crystal  space group  system  experimental value  functional  result
CaCo<sub>4</sub>  I4/mmm  -  -  GGA-PBE  calculated electronic band gap 0.00 eV
LuN  Fm-3m  -  -  G0W0 with the Wannier-Mott model (from r²SCAN)  lowest direct exciton energy (G0W0+BSE) 1.50 eV
EuMg<sub>2</sub>As<sub>2</sub>  P-3m1  -  -  GGA-PBE  calculated density 4.77 g cm⁻³; E<sub>compound</sub> − E<sub>competing</sub> phases -112 meV per atom; cohesive energy 3.14 eV atom⁻¹; D(E<sub>F</sub>) 0.21 per eV per atom
Ni<sub>2</sub>NbIn  Fm-3m  -  -  r²SCAN  magnetic moment per atom 0.00 μB/atom
Mn<sub>2</sub>Ge<sub>3</sub>O<sub>8</sub>  R-3m  element: Ge  -  harmonic phonons (r²SCAN+U+rVV10, with PBEsol+U's Born charges)  RMS displacement of Ge along one axis at 0 K (r2SCAN+U) 0.0333 Å; RMS displacement of Ge along one axis at 298 K (r2SCAN+U) 0.059 Å
BaMg<sub>4</sub>GeSb<sub>2</sub>  R3m  -  -  HSEsol  calculated electronic band gap 0.44 eV
Sc<sub>2</sub>Mg<sub>3</sub>Ni<sub>4</sub>Al<sub>7</sub>  Cm  -  -  r²SCAN  calculated density 3.80 g cm⁻³; E<sub>compound</sub> − E<sub>competing</sub> phases 67 meV per atom; cohesive energy 4.04 eV atom⁻¹; D(E<sub>F</sub>) 0.43 per eV per atom
TlLuO<sub>2</sub>  P-3m1  -  -  HSE06+D3  calculated smallest valence-to-conduction band separation at the same k-point 2.70 eV; calculated density 10.64 g cm⁻³
LiSiBO<sub>4</sub>  P3<sub>1</sub>21  -  -  r²SCAN  calculated density 2.63 g cm⁻³; E<sub>compound</sub> − E<sub>competing</sub> phases 51 meV per atom; cohesive energy 6.12 eV atom⁻¹
LaLuS<sub>3</sub>  Cmcm  -  -  r²SCAN  bulk elastic modulus 79 GPa
RbMoRe2As3  Immm  -  -  r²SCAN+rVV10  formation energy per atom -0.17 eV atom⁻¹
orthorhombic CaTiO<sub>3</sub>  -  -  smallest direct gap 3.5 eV (orthorhombic perovskite, Gamma-Gamma, approximate)  r²SCAN  calculated smallest valence-to-conduction band separation at the same k-point 2.83 eV